Computed values

amorphous TiO2 with 4.1 OH per nm², reaction Ru(tmm)(CO)3 → Ru(tmm)(CO)2* + CO (Ru(tmm)(CO)3 = tricarbonyl(trimethylenemethane)ruthenium) at a full inhibitor layer of aniline (bound by aniline + OH* → C6H6N* + H2O; 2.7 per nm²), 1.46 nm² cell, gas at 10 Pa
functional: transition-state theory on rev-vdW-DF2//r2SCAN+rVV10
remark: not checked against measurements; from a constrained structure, not a true saddle; one patch of a glass that a learned potential made; with estimated vibrations
log10(net TOF / s⁻¹) at 150 °C, without competing reactions: -12.8
log10(net TOF / s⁻¹) at 250 °C, without competing reactions: -10.5
log10(net TOF / s⁻¹) at 350 °C, without competing reactions: -9.0

a-SiO$_{2}$ slab with 4.1 surface OH per nm², reaction O-H* + MoCl5 → O-MoCl4* + HCl at a full inhibitor layer of bis(dimethylamino)dimethylsilane (bound by SiMe2(NMe2)2 + H* → SiC4H12N* + C2H7N; 2.1 per nm²), 1.45 nm² surface unit cell, gas-phase pressure of 10 Pa
functional: transition-state theory on r2SCAN+rVV10
remark: not checked against measurements; one patch of a glass that a learned potential made; the slab has a lower form; with estimated vibrations
k$_{B}$ T² d ln k/dT for the reaction from the adsorbed state at 400 °C: 1.15 eV
lg(A/s⁻¹) for the forward reaction of the adsorbed reactant, T = 400 °C: 13.2
log k (base 10, k in s⁻¹) for the surface reaction from the adsorbed state at 400 °C: 4.6
log10 of the reverse rate constant in s⁻¹ at 400 °C: 10.5
log10 of the reactive sticking coefficient at 400 °C: -6.5

H-covered Si$_{0.5}$Ge$_{0.5}$(100)-(2×1) in which both atoms of every dimer carry one H each, PCl3 adsorbed, 1.22 nm² surface unit cell, gas-phase pressure of 10 Pa
functional: transition-state theory on optB88-vdW//r2SCAN+rVV10
remark: not checked against measurements; one random arrangement of the alloy
log10 of the fractional coverage of physisorbed or chemisorbed intact molecules in equilibrium with the gas at 250 °C, not counting reactions: -8.4

vapor-phase conversion of NbF$_{5}$ to Nb(N(CH$_{3}$)$_{2}$)F$_{4}$ by protonolysis with HN(CH$_{3}$)$_{2}$ (byproduct HF)
functional: ωB97M-V//ωB97X-D3(BJ)
remark: this method missed its lab check on activation energies; the saddle lies below the separated products
H(TS) − H(separated reactants) at 298 K on the singlet (S = 0) surface: 36.9 kJ mol⁻¹